Q: What does r²SCAN+rVV10 give for bis(ethylcyclopentadienyl)ruthenium adsorbed on a full inhibitor layer of acetylacetone (enol) (bound by Hacac + OH* → C5H7O2* + H2O; 2.8 per nm²), less one molecule per cell, on Co native oxide surface model: wurtzite CoO(0001), 5.7 OH/nm², all bridging (in-plane cell area 1.40 nm²)?
A: The shortest distance from the molecule's H to the surface's O is 2.11 Å, the height of the precursor's Ru above the undisturbed layer's top heavy atom is 1.2 Å and the net Bader charge of the adsorbed molecule is 0.00 e.

Task: estimate the r²SCAN+rVV10 result for bis(ethylcyclopentadienyl)ruthenium adsorbed on a full inhibitor layer of benzotriazole (bound by benzotriazole + OH* → C6H4N3* + H2O; 2.1 per nm²), less one molecule per cell, on amorphous SiO2 with 4.1 OH per nm² (1.45 nm² cell) (remark: a better pose may have been missed; one patch of a glass that a learned potential made; the reference layer relaxed to a lower form; the slab has a lower form).
Answer: shortest distance from the molecule's H to the surface's O 2.31 Å, height of the precursor's Ru above the undisturbed layer's top heavy atom 0.9 Å and net Bader charge of the adsorbed molecule 0.01 e

Task: estimate the r²SCAN+rVV10 result for H2 adsorbed on a full inhibitor layer of butylphosphonic acid (bound by BuPO3H2 + OH* → PC4H10O3* + H2O; 5.4 per nm²) on amorphous Al2O3 with 7.2 OH per nm² (1.11 nm² cell) (remark: one patch of a glass that a learned potential made; the reference surface relaxed to a lower form; the slab has a lower form).
Answer: shortest distance from the molecule's H to the surface's O 2.53 Å and net Bader charge of the adsorbed molecule 0.00 e

Q: What does r²SCAN+rVV10 give for H2 adsorbed on a full inhibitor layer of benzaldehyde (bound by benzaldehyde → C7H5O* + ½ H2; 2.0 per nm²) on W(110) (clean surface) (in-plane cell area 1.48 nm²)?
A: The shortest distance from the molecule's H to the surface's O is 2.73 Å and the net Bader charge of the adsorbed molecule is -0.01 e.